We ran HSE06 on In5As2P2Sb (P1) and found that its theoretical E$_g$ is 0.7 eV. We ran r²SCAN on GeKNaO$_3$ (#33) and found that its lattice parameter a is 6.889 Å, its length of lattice vector b is 10.64 Å and its c is 4.765 Å. When a neutral Hf vacancy (site 3 of 4) in Hf4SnS7Se3 (P3m1) (45-atom cell, from the pure elements) is calculated with r²SCAN+D3(BJ), the E$_f$ is 7.9 eV. When the Be$_{\mathrm{Sn}}$ defect in tin disulfide (SnS$_2$) (#141) (1 out of 8) is calculated with PBEsol, the c is 10.01 Å, the average distance from the dopant site to its 6 nearest neighbors is 2.412 Å and the atomic volume change ΔΩ/Ω$_0$ is -0.586 %. We ran PBEsol on a thin film exposing the (11$\bar{2}$0) face of RbS$_2$Sc (thickness of about 10 Å, with substitution of the outermost Rb by Na) and found that its mean nearest-neighbor separation is 2.643 Å, its thickness d from the bottommost to the topmost atom is 7.668 Å and its nearest-neighbour separation between a substitutional atom and the host film is 3.102 Å. We ran HSE06 on the V$_{\mathrm{N}}^{0}$ defect in calcium nitride chloride (Ca$_2$NCl) (#194) (vs. pure elements, 32 atoms/cell) (remark: doubtful: it includes the strain energy of another functional's geometry) and found that its E$_f$ is 4.3 eV. When Mo$_2$Te$_8$VW (#156) is calculated with r²SCAN+rVV10, the maximum atom-resolved spin moment is 1.233 μB. We ran PBEsol on YAg8 (I4/mmm) and found that its D(E) averaged from about 0.2 eV below to about 0.2 eV above E$_F$ is 0.414 states/eV per atom. When BaF$_6$Mo(11$\bar{2}$0) (#166) (d$_{slab}$ = 11.2 Å) is calculated with HSE06, the maximum atom-resolved spin moment is 1.270 μB. When the V$_{\mathrm{W}}^{0}$ defect (next to 1 S and 5 Se) in ordered TaWS$_{1.5}$Se$_{2.5}$ (#6) (vs. pure elements, 24 atoms/cell) is calculated with HSE06+D3(BJ) (remark: doubtful: it includes the strain energy of another functional's geometry), the E$_f$ is 5.4 eV. We ran r²SCAN on Al$_4$CuIr$_5$(110) (#123) (d$_{slab}$ = 8.4 Å) and found that its D(E) averaged from about 0.2 eV below to about 0.2 eV above E$_F$ is 0.573 states/eV per atom. We ran r²SCAN+D3(BJ)-ATM on the (001) surface of Ti6CO2 (Pnnm) (8.9 Å film) and found that its work function φ is 3.1 eV. We ran r²SCAN on Pt substituting for Ru in FeSi-type RuSi (P213) (1 in 16) (remark: doubtful: the moment doesn't fit the electron count, so bands are partly filled on this k-mesh) and found that its total magnetization of the cell is 0.976 μB and its maximum atom-resolved spin moment is 0.126 μB. When NbPt$_2$Si$_6$W$_2$ (#8) is calculated with HSE06, the theoretical E$_g$ is 0.0 eV. When the (100) surface of Nb2W8Mo (C2/m) (15.6 Å film) is calculated with HSE12, the D(E) averaged from about 0.2 eV below to about 0.2 eV above E$_F$ is 0.404 states/eV per atom. We ran PBEsol on the V$_{\mathrm{W}}^{0}$ defect in C$_4$NbSi$_2$W (#156) (vs. pure elements, 32 atoms/cell) and found that its E$_f$ is 2.6 eV.